{"formula": "the reaction SiH3N(CH3)2* → SiH2N(CH3)2* + H* on Ni/Si-terminated NiSi(111) precovered with 7.8 Ni per nm²", "case": "1.16 nm² cell", "xc": "harmonic transition-state theory on RPBE//rev-vdW-DF2", "remark": "an adsorbed state may be short-lived; it may split as it lands; may be too fast, as any rise to the separated fragments isn't counted", "log10 of the forward rate constant in s⁻¹ (200 °C)": 13.0, "log10 of the forward rate constant in s⁻¹ (300 °C)": 13.1, "log10 of the forward rate constant in s⁻¹ (400 °C)": 13.1}
{"formula": "Langmuir–Hinshelwood step MoO₂I₂* + B* → MoO₂I* + BI* on the (321) surface of Mo precovered with 16.2 B per nm²", "case": "1.11 nm² surface supercell", "xc": "harmonic transition-state theory on RPBE//rev-vdW-DF2", "remark": "it may split as it lands; the search may have missed a lower arrangement of the layer; may be too fast, as any rise to the separated fragments isn't counted", "log10 of the forward rate constant in s⁻¹ (200 °C, per site at unit coverages)": 11.4, "log10 of the forward rate constant in s⁻¹ (300 °C, per site at unit coverages)": 11.7, "log10 of the forward rate constant in s⁻¹ (400 °C, per site at unit coverages)": 11.9}
{"formula": "the reaction SiFCH3* → CH3* + SiF* on Co/Si-terminated CoSi2(110)", "xc": "harmonic transition-state theory on optB88-vdW//rev-vdW-DF2", "remark": "the same calculation in rev-vdW-DF2 missed its lab check on barriers", "log10 of the forward rate constant in s⁻¹ (200 °C)": 1.5, "log10 of the forward rate constant in s⁻¹ (300 °C)": 3.4, "log10 of the forward rate constant in s⁻¹ (400 °C)": 4.7, "log10 of the backward rate constant in s⁻¹ (300 °C, per site at unit coverages)": 3.7}
{"formula": "cyclo[C(CH)CHCHCHCH](ads) → cyclo[C(C)CHCHCHCH](ads) + H(ads) on Si-terminated HfSi(210) (axis convention b < c < a)", "xc": "harmonic transition-state theory on rev-vdW-DF2", "remark": "this method missed its lab check on barriers", "log10 of the forward rate constant in s⁻¹ (200 °C)": 5.8, "log10 of the forward rate constant in s⁻¹ (300 °C)": 7.0, "log10 of the forward rate constant in s⁻¹ (400 °C)": 8.0, "log10 of the backward rate constant in s⁻¹ (300 °C, per site at unit coverages)": 8.3}
{"formula": "the reaction Ru(CH3C(CH2)CH3)Cl(CO)3* → RuCl(CO)3* + CH3C(CH2)CH3* on Al/Ru-terminated RuAl(110)", "xc": "harmonic transition-state theory on rev-vdW-DF2", "remark": "this method missed its lab check on barriers; a ligand is bound by another atom than usual; the barrier may be far too high, as the path may not begin at the reactant's lowest pose", "log10 of the forward rate constant in s⁻¹ (200 °C)": 0.6, "log10 of the forward rate constant in s⁻¹ (300 °C)": 3.1, "log10 of the forward rate constant in s⁻¹ (400 °C)": 4.9}
{"formula": "reaction cod* → cyclo[CH2CH2CHCHCH2CHCHCH]* + H* on Al/Cu-terminated θ-CuAl2(101)", "case": "cod: 1,5-cyclooctadiene", "xc": "harmonic transition-state theory on r2SCAN+rVV10//rev-vdW-DF2", "remark": "the same calculation in rev-vdW-DF2 missed its lab check on barriers", "log10 of the forward rate constant in s⁻¹ (200 °C)": 5.8, "log10 of the forward rate constant in s⁻¹ (300 °C)": 6.9, "log10 of the forward rate constant in s⁻¹ (400 °C)": 7.8, "log10 of the backward rate constant in s⁻¹ (300 °C, per site at unit coverages)": 5.0, "log10 of the reaction probability per collision from the gas (300 °C)": -3.7}
{"formula": "the reaction Ni(Me-amd)2* + H* → Ni(Me-amd)* + HMe-amd* on Al/Ni-terminated NiAl(110) precovered with 11.0 H per nm²", "case": "1.64 nm² cell, HMe-amd: N,N'-dimethylacetamidine, Me-amd: N,N'-dimethylacetamidinate", "xc": "harmonic transition-state theory on RPBE//rev-vdW-DF2", "remark": "the barrier may be far too high, as the path may not begin at the reactant's lowest pose; the surface itself rearranges; the layer rearranges into a higher form than its reference, and a lower one may exist; the path's real top is probably higher; the barrier may be too low, as DFT didn't follow the whole path; a lower path may have been missed; only an estimate, as no saddle converged; may be too fast, as any rise to the separated fragments isn't counted", "log10 of the forward rate constant in s⁻¹ (200 °C, per site at unit coverages)": -9.2, "log10 of the forward rate constant in s⁻¹ (300 °C, per site at unit coverages)": -5.2, "log10 of the forward rate constant in s⁻¹ (400 °C, per site at unit coverages)": -2.4}
{"formula": "Pt(cyclo-CCHCHCHCH)(CH₃)₃* → Pt(CH₃)₃* + cyclo-CCHCHCHCH* on Pt(111)", "xc": "harmonic transition-state theory on optB88-vdW//rev-vdW-DF2", "remark": "the same calculation in rev-vdW-DF2 missed its lab check on barriers; an adsorbate's ring lies on the surface, and has nearly left its metal; a pose with a barely broken bond is lower; the saddle has no imaginary mode on a rigid slab", "log10 of the forward rate constant in s⁻¹ (200 °C)": 11.0, "log10 of the forward rate constant in s⁻¹ (300 °C)": 11.5, "log10 of the forward rate constant in s⁻¹ (400 °C)": 11.7}
{"formula": "surface reaction AlH₃(N(CH₃)₃)(ads) → AlH₃(ads) + N(CH₃)₃(ads) on Ni₂Al₃(101̄1) with Al termination", "xc": "harmonic transition-state theory on RPBE//rev-vdW-DF2", "remark": "the barrier may be too low, as DFT didn't follow the whole path", "log10 of the forward rate constant in s⁻¹ (200 °C)": 4.6, "log10 of the forward rate constant in s⁻¹ (300 °C)": 6.2, "log10 of the forward rate constant in s⁻¹ (400 °C)": 7.3, "log10 of the backward rate constant in s⁻¹ (300 °C, per site at unit coverages)": 7.1, "log10 of the reaction probability per collision from the gas (300 °C)": -1.1}
{"formula": "surface reaction OC(O)CFO_ads → CFO_ads + CO₂_ads over Ir(100)", "xc": "harmonic transition-state theory on rev-vdW-DF2", "remark": "this method missed its lab check on barriers", "log10 of the forward rate constant in s⁻¹ (200 °C)": 5.7, "log10 of the forward rate constant in s⁻¹ (300 °C)": 6.8, "log10 of the forward rate constant in s⁻¹ (400 °C)": 7.6, "log10 of the backward rate constant in s⁻¹ (300 °C, per site at unit coverages)": 0.0}
{"formula": "reaction SiH3Cl* → SiH2Cl* + H* on Si-terminated PtSi(011) (axes b < a < c) precovered with 3.8 CH3 per nm²", "case": "1.58 nm² surface supercell", "xc": "harmonic transition-state theory on RPBE//rev-vdW-DF2", "remark": "the reactant is unbound in this method, so this means little", "log10 of the forward rate constant in s⁻¹ (200 °C)": 10.3, "log10 of the forward rate constant in s⁻¹ (300 °C)": 10.5, "log10 of the forward rate constant in s⁻¹ (400 °C)": 10.6}
{"formula": "the reaction hfac* + HI* → Hhfac* + I* on Cu(111)", "case": "Hhfac: hexafluoroacetylacetone (enol), hfac: hexafluoroacetylacetonate", "xc": "harmonic transition-state theory on r2SCAN+rVV10//rev-vdW-DF2", "remark": "the same calculation in rev-vdW-DF2 missed its lab check on barriers; the path may rise further; only an estimate, as no saddle converged", "log10 of the forward rate constant in s⁻¹ (200 °C, per site at unit coverages)": 12.0, "log10 of the forward rate constant in s⁻¹ (300 °C, per site at unit coverages)": 12.1, "log10 of the forward rate constant in s⁻¹ (400 °C, per site at unit coverages)": 12.2, "log10 of the backward rate constant in s⁻¹ (300 °C, per site at unit coverages)": 2.4}
{"formula": "nitrogen loss from adsorbed HfNI₂ (HfNI₂* → HfI₂* + N*) on the Hf/N-terminated HfN(100) slab", "xc": "harmonic transition-state theory on RPBE//rev-vdW-DF2", "log10 of the forward rate constant in s⁻¹ (200 °C)": -21.1, "log10 of the forward rate constant in s⁻¹ (300 °C)": -15.2, "log10 of the forward rate constant in s⁻¹ (400 °C)": -11.0, "log10 of the backward rate constant in s⁻¹ (300 °C, per site at unit coverages)": 6.9}
{"formula": "the reaction TaI5* + Al* → TaI4* + AlI* on Al-terminated Al3Ta(110) precovered with 17.2 Al per nm²", "case": "1.4 nm² cell", "xc": "harmonic transition-state theory on RPBE//rev-vdW-DF2", "remark": "the surface itself rearranges; close to its periodic image, so may depend on the cell's size; the barrier may be too low, as DFT didn't follow the whole path; a lower minimum lies just before the saddle; DFT didn't follow the whole path; may be too fast, as any rise to the separated fragments isn't counted", "log10 of the forward rate constant in s⁻¹ (200 °C, per site at unit coverages)": 9.1, "log10 of the forward rate constant in s⁻¹ (300 °C, per site at unit coverages)": 9.7, "log10 of the forward rate constant in s⁻¹ (400 °C, per site at unit coverages)": 10.2}
{"formula": "the reaction Rh(C2H4)2(acac)* → Rh(C2H4)2* + acac* on Rh(111) precovered with 10.2 Si per nm²", "case": "1.57 nm² cell, acac: acetylacetonate", "xc": "harmonic transition-state theory on RPBE//rev-vdW-DF2", "remark": "the surface itself rearranges; a bond is so stretched that an adsorbate may be little more than its pieces; an adsorbed state may be short-lived; the saddle has no imaginary mode on a rigid slab; may be too fast, as any rise to the separated fragments isn't counted", "log10 of the forward rate constant in s⁻¹ (200 °C)": 13.0, "log10 of the forward rate constant in s⁻¹ (300 °C)": 13.1, "log10 of the forward rate constant in s⁻¹ (400 °C)": 13.1}
{"formula": "the reaction Ti(N(CH3)2)2Cl2* → Ti(N(CH3)2)2Cl* + Cl* on Al-terminated Al3Ti(110) precovered with 2.9 CH3CH(CH2)CH3 per nm²", "case": "1.4 nm² cell", "xc": "harmonic transition-state theory on optB88-vdW//rev-vdW-DF2", "remark": "the same calculation in rev-vdW-DF2 missed its lab check on clean surfaces' barriers; the layer rearranges into a higher form than its reference, and a lower one may exist; the barrier may be too high, as the path starts above the reactants' lowest state; the search may have missed a lower arrangement of the layer; may be too fast, as any rise to the separated fragments isn't counted", "log10 of the forward rate constant in s⁻¹ (200 °C)": 7.6, "log10 of the forward rate constant in s⁻¹ (300 °C)": 8.8, "log10 of the forward rate constant in s⁻¹ (400 °C)": 9.6}
{"formula": "the reaction SiH3CH3* → CH3* + SiH3* on Ni-terminated δ-Ni2Si(100) (axes b < a < c) precovered with 13.4 Si per nm²", "case": "1.05 nm² cell", "xc": "harmonic transition-state theory on r2SCAN+rVV10//rev-vdW-DF2", "remark": "the same calculation in rev-vdW-DF2 missed its lab check on clean surfaces' barriers; the surface itself rearranges", "log10 of the forward rate constant in s⁻¹ (200 °C)": -2.0, "log10 of the forward rate constant in s⁻¹ (300 °C)": 0.3, "log10 of the forward rate constant in s⁻¹ (400 °C)": 2.0, "log10 of the backward rate constant in s⁻¹ (300 °C, per site at unit coverages)": -15.1, "log10 of the reaction probability per collision from the gas (300 °C)": -11.4}
{"formula": "reaction SiH3CH3* → CH3* + SiH3* on Si-terminated TaSi2(10-12) precovered with 7.9 CH3 per nm²", "case": "1.53 nm² surface supercell", "xc": "harmonic transition-state theory on rev-vdW-DF2", "remark": "this method missed its lab check on clean surfaces' barriers; the surface itself rearranges; the layer rearranges into a lower form than its reference; an adsorbed state may be short-lived; the layer has a lower arrangement that the search missed; the barrier may be too high, as the path starts above the reactants' lowest state; counts from the reactant's rearranged layer; the top may be too high, as its layer is in a higher form than the reactant's; further bonds break past the saddle", "log10 of the forward rate constant in s⁻¹ (200 °C)": -10.2, "log10 of the forward rate constant in s⁻¹ (300 °C)": -6.2, "log10 of the forward rate constant in s⁻¹ (400 °C)": -3.4}
{"formula": "Al(C₂H₅)₃Cl* → Al(C₂H₅)₃* + Cl*, Al/Cu-terminated η2-CuAl(001), axes b < c < a", "xc": "harmonic transition-state theory on RPBE//rev-vdW-DF2", "remark": "only an estimate, as no saddle converged", "log10 of the forward rate constant in s⁻¹ (200 °C)": 3.8, "log10 of the forward rate constant in s⁻¹ (300 °C)": 5.5, "log10 of the forward rate constant in s⁻¹ (400 °C)": 6.6, "log10 of the backward rate constant in s⁻¹ (300 °C, per site at unit coverages)": 4.3}
{"formula": "surface reaction Ru(cyclo[CCHCHCHCHCH])_ads → Ru_ads + cyclo[CCHCHCHCHCH]_ads on Ru(0001)", "xc": "harmonic transition-state theory on RPBE//rev-vdW-DF2", "remark": "an adsorbate's ring lies on the surface, and has nearly left its metal", "log10 of the forward rate constant in s⁻¹ (200 °C)": 9.0, "log10 of the forward rate constant in s⁻¹ (300 °C)": 9.7, "log10 of the forward rate constant in s⁻¹ (400 °C)": 10.2}
{"formula": "the reaction ZrF* → Zr* + F* on Al-terminated D023-ZrAl3(110)", "xc": "harmonic transition-state theory on RPBE//rev-vdW-DF2", "log10 of the forward rate constant in s⁻¹ (200 °C)": -3.9, "log10 of the forward rate constant in s⁻¹ (300 °C)": -1.1, "log10 of the forward rate constant in s⁻¹ (400 °C)": 0.9, "log10 of the backward rate constant in s⁻¹ (300 °C, per site at unit coverages)": 7.1}
{"formula": "reaction Sc(Me-amd)Cp2* → Sc(CH3NC(CH3)NCH2)Cp2* + H* on Al/Sc-terminated Al3Sc(111) precovered with 2.5 CH3CH(CH2)CH3 per nm²", "case": "2.03 nm² cell, Me-amd: N,N'-dimethylacetamidinate", "xc": "harmonic transition-state theory on rev-vdW-DF2", "remark": "this method missed its lab check on clean surfaces' barriers; may be too fast, as any rise to the separated fragments isn't counted", "log10 of the forward rate constant in s⁻¹ (200 °C)": -0.2, "log10 of the forward rate constant in s⁻¹ (300 °C)": 2.0, "log10 of the forward rate constant in s⁻¹ (400 °C)": 3.6}
{"formula": "the reaction Al(N(CH3)2)(Cp)* → Al(N(CH3)2)* + (Cp)* on Al/Co-terminated CoAl(110)", "xc": "harmonic transition-state theory on r2SCAN+rVV10//rev-vdW-DF2", "remark": "the same calculation in rev-vdW-DF2 missed its lab check on barriers; an adsorbate's ring lies on the surface, and has nearly left its metal; the slab's lower magnetic state isn't used", "log10 of the forward rate constant in s⁻¹ (200 °C)": 7.7, "log10 of the forward rate constant in s⁻¹ (300 °C)": 8.8, "log10 of the forward rate constant in s⁻¹ (400 °C)": 9.5}
{"formula": "reaction Si3H8* → SiH3SiH2* + SiH3* on Si-terminated C54-TiSi2(111) precovered with 3.9 (Cp) per nm²", "case": "1.82 nm² surface supercell", "xc": "harmonic transition-state theory on r2SCAN+rVV10//rev-vdW-DF2", "remark": "the same calculation in rev-vdW-DF2 missed its lab check on clean surfaces' barriers; it may split as it lands; the layer has a lower arrangement that the search missed; the saddle has no imaginary mode on a rigid slab; the layer rearranges into a higher form than its reference, and a lower one may exist; DFT didn't follow the whole path", "log10 of the forward rate constant in s⁻¹ (200 °C)": -16.7, "log10 of the forward rate constant in s⁻¹ (300 °C)": -12.1, "log10 of the forward rate constant in s⁻¹ (400 °C)": -8.9}
{"formula": "reaction AlCpI* → AlI* + (Cp)* on Al/Rh-terminated RhAl(110)", "xc": "harmonic transition-state theory on RPBE//rev-vdW-DF2", "remark": "an adsorbate's ring lies on the surface, and has nearly left its metal", "log10 of the forward rate constant in s⁻¹ (200 °C)": 11.3, "log10 of the forward rate constant in s⁻¹ (300 °C)": 11.7, "log10 of the forward rate constant in s⁻¹ (400 °C)": 12.0}
{"formula": "the reaction Ti(N(CH3)2)2Cl2* + SiCl3* → Ti(N(CH3)2)2Cl* + SiCl4* on Si/Ti-terminated Ti5Si3(0001)", "xc": "harmonic transition-state theory on optB88-vdW//rev-vdW-DF2", "remark": "the same calculation in rev-vdW-DF2 missed its lab check on barriers; the program warned about an electronic state; the barrier may be far too high, as the path may not begin at the reactant's lowest pose; further bonds break past the saddle", "log10 of the forward rate constant in s⁻¹ (200 °C, per site at unit coverages)": -5.6, "log10 of the forward rate constant in s⁻¹ (300 °C, per site at unit coverages)": -2.4, "log10 of the forward rate constant in s⁻¹ (400 °C, per site at unit coverages)": -0.2, "log10 of the backward rate constant in s⁻¹ (300 °C, per site at unit coverages)": 6.0}
{"formula": "adsorbed Si₃H₈ → adsorbed SiH₃SiHSiH₃ + adsorbed H on Co/Si-terminated CoSi(100) bearing 2.6 acac ligands per nm²", "case": "1.56 nm² cell, acac: acetylacetonate", "xc": "harmonic transition-state theory on optB88-vdW//rev-vdW-DF2", "remark": "the same calculation in rev-vdW-DF2 missed its lab check on clean surfaces' barriers; an adsorbate has partly split; it may split as it lands", "log10 of the forward rate constant in s⁻¹ (200 °C)": 10.8, "log10 of the forward rate constant in s⁻¹ (300 °C)": 11.2, "log10 of the forward rate constant in s⁻¹ (400 °C)": 11.6}